According to rVV10, PtGeSe2Te2 [P-1] (remark: doubtful: the cell and its end members may not have kept one structure) has a mixing energy relative to PtSeTe and GeSeTe in the P21/m structure of 18.34 meV/atom.